Calculated properties

crystal  symmetry  functional  remark  result
Te2O5  P21  HSE  -  theoretical direct band gap 3.37 eV; theoretical band gap with SOC 3.16 eV
RbFe2Te3 (110) surface  Cmcm  r²SCAN  -  surface energy σ 0.1 J/m^2
P63/mmc BaAgSb(0001) on F-43m GaAs(111)B  -  r²SCAN+rVV10  -  work of separation W_sep 1.25 J/m^2; shortest interatomic distance across the interface 2.61 angstrom; interface dipole potential step ΔV -3.11 eV
P63/mmc Sc2O2S(0001) on Pn-3m Cu2O(111)  -  r²SCAN+rVV10 with HSE06 band edges  -  valence band offset of the film with respect to the substrate -0.791 eV; conduction band offset of the film with respect to the substrate 0.500 eV
Y3CrC3  Cmcm  r²SCAN  -  largest atomic magnetic moment 0.07 μB; magnetisation μ_0M 0.06 T; absolute spin polarisation at the Fermi level 21 %
P-4m2 InGaP2(001) [zincblende (100)] on Fm-3m MnSe(100)  -  r²SCAN+rVV10 with HSE06 band edges  -  valence band offset of the film with respect to the substrate 0.194 eV; conduction band offset of the film with respect to the substrate -0.223 eV
Fm-3m Ac(110) on Pnma P2O5(100)  -  r²SCAN+rVV10 with HSE06 band edges  this method failed a lab check: a barrier's change between two metals on one substrate  Schottky barrier to the conduction band 1.89 eV; Schottky barrier to the valence band 5.71 eV
CaC2S2O6F6  R-3  an optimally tuned hybrid (PBE-based)  -  theoretical lowest direct band gap minus fundamental band gap from the optimally tuned hybrid 0.11 eV; tuned percentage of short-range HF exchange 43.9 %; Wannier function spread (tuning orbital) 2.71 Å²
tetragonal ZrO2 (100)/orthorhombic PtO2 (100) heterointerface, coincidence cell 2  -  r²SCAN+rVV10 with HSE06 band edges  -  valence band offset of the film with respect to the substrate -1.66 eV; conduction band offset of the film with respect to the substrate 1.92 eV
tetragonal Ir3Si (001)/hexagonal Tb (10-10)  -  r²SCAN+rVV10  -  work of separation W_sep 4.79 J/m^2; shortest interatomic distance across the interface 2.56 angstrom; ΔΦ (film relative to the substrate) 1.91 eV
monolayer WSSe (Se side down)/CoSi2 (111) interface  -  r²SCAN+rVV10  -  work of adhesion W_adh for rigid separation 0.372 J/m^2; interlayer distance 3.25 angstrom; WF of the contact 5.29 eV; sheet-induced vacuum level shift 0.390 eV
Pm-3m KTaO3(110) on F-43m YPtSb(110)  -  r²SCAN+rVV10  -  work of separation W_sep 1.36 J/m^2; shortest interatomic distance across the interface 2.15 angstrom; interface dipole potential step ΔV 0.213 eV